First-principles data

Task: estimate the DFT (r2SCAN) result for Ti4B2C2O [P6_3/mmc, No. 194].
Answer: ΔHf -1.5 eV atom⁻¹

Task: estimate the DFT (r2SCAN) result for YB2C [Pbam].
Answer: total magnetic moment per atom 0.0 μB per atom

Task: estimate the r2SCAN+rVV10 result for AlMg2AgTe4 [I-4, No. 82].
Answer: average volume per atom 32 Å3/atom

Q: What does hybrid DFT (HSE06) give for In2SbP [I-42d]?
A: The calculated smallest valence-to-conduction band separation at the same k-point is 0.76 eV and the calculated Eg (with SOC) is 0.64 eV.